Calculated properties

GGA-PBE predicts that ZrVTa<sub>2</sub>Ti<sub>2</sub>C<sub>6</sub> [P3m1, #156] (biaxial ε<sub>∥</sub> = -1%, (0001) plane) (remark: doubtful: it includes the strain energy of another functional's geometry) has an energy relative to the unstrained cell of 11.08 meV/atom.
PBE+U predicts that Fe<sub>6</sub>PtO<sub>8</sub> [C2/m, #12] has a lattice constant a of 11.15 Å, a lattice constant b of 6.439 Å, a lattice constant c of 7.168 Å and a β of the conventional cell of 121.4 °.
GGA-PBE predicts that Pt<sub>2</sub>Ni<sub>2</sub>GeSi<sub>3</sub> [Pm, #6] (biaxial ε<sub>∥</sub> = -0.8%, (100) plane) has a computed band gap of 0.0 eV.
LDA predicts that WMo<sub>3</sub>Se<sub>5</sub>Te<sub>3</sub> [P3m1, #156] (4 GPa) has a computed smallest direct gap of 0.845 eV.
GGA-PBEsol predicts that CoIr [P-3m1, #164] has a volume of 13 Å³/atom.
GGA-PBE predicts that gold [Fm-3m, #225] has a density of states within about 0.2 eV of the Fermi level of 0.292 states/eV per atom, a mean Fermi velocity of 13.27 10⁵ m/s, a shear modulus (Hill average) of 18.51 GPa, a Young's modulus (Hill average) of 53.20 GPa, an elastic constant C11 of 154.9 GPa and an elastic constant C12 of 133.2 GPa. Measurements on it find a shear modulus of 28.5 GPa (fcc), a Young's modulus of 78.5 GPa (300 K), a C11 of 186 GPa (single crystal, 298 K, adiabatic) and a C12 of 157 GPa (single crystal, 298 K, adiabatic).
PET-OMAD-S (machine-learned potential) gives TiCrC<sub>2</sub> [R-3m, #166] (biaxial ε<sub>∥</sub> = +0.75%, (11-20) plane) a volume of 9 Å³/atom.
GGA-PBE gives Au<sub>2</sub>PbPSb [Amm2, #38] a longest distance from Sb to its first shell of neighbours of 2.607 Å.